First-principles data

Formula, System, Functional, Remark, Result
step in which adsorbed CH3C(O)CC(CH2)O and adsorbed O react to give adsorbed CH3C(O)CC(CH)O and adsorbed OH on Ir(211), -, harmonic transition-state theory on rev-vdW-DF2, this method missed its lab check on barriers, "log₁₀(k_1/s⁻¹), forward step, per site with θ = 1 for each adsorbed reactant, T = 200 °C -2.2; log₁₀(k_1/s⁻¹), forward step, per site with θ = 1 for each adsorbed reactant, T = 300 °C 0.4; log₁₀(k_1/s⁻¹), forward step, per site with θ = 1 for each adsorbed reactant, T = 400 °C 2.2; lg(k_rev/s⁻¹) at 300 °C, site-normalised, unit coverages 0.3"
HfO2/SiO2 on a (110)-oriented silicon substrate, "Si atom (bonded to 3 Si at 2.33 to 2.36 Å; 0.0 Å from the defect's centre; 0.4 Å into the Si from the Si/SiO2 interface at the channel's upper face) at a Si dangling bond (backed by three Si, a centre of the Pb family) (charge -1; 0.4 Å into the Si from the Si/SiO2 interface at the channel's upper face) in a stack", PBEsol ΔSCF on HSE06 geometries, atoms' shifts narrowly missed their lab check; one small model of the interface; the frozen core made Si's shifts 12% too large in test molecules, "BE(Si 2p) − mean BE(Si 2p inside defect-free Si) -1.26 eV; initial-state term of the Si 2p XPS chemical shift, measured from the mean peak position within the Si layer of the defect-free model -1.30 eV; Si 2p final-state shift, referenced to the mean peak position in the interior of the pristine Si 0.04 eV"
Al(CH3CH(CH2)CH3)2Cp adsorbed on the Al/Rh-terminated RhAl(110) surface, -, rev-vdW-DF2, "some starts fell apart, so it may be short-lived", minimum adsorbate–surface Al–Rh distance 2.49 Å; minimum Al-Al bond length between adsorbate and surface 2.82 Å; minimum adsorbate–surface C–Al distance 2.17 Å; minimum adsorbate–surface C–Rh distance 2.23 Å; largest Al-C bond length inside the adsorbate 2.43 Å; maximum C–C bond distance in the adsorbate 1.53 Å
N-decorated O vacancy near the interface of amorphous Al2O3 on amorphous InGaZn4O7, 2.2 Å into the amorphous InGaZn4O7 from interface 1, HISS, one site in one model; includes a wider rearrangement of the stack; the same calculation in HSE06 missed its lab check, (+3/+2) charge transition level above the a-InGaZn4O7 VBM 1.48 eV; (+3/0) charge transition level above the a-InGaZn4O7 VBM 1.72 eV; (+2/0) charge transition level above the a-InGaZn4O7 VBM 1.84 eV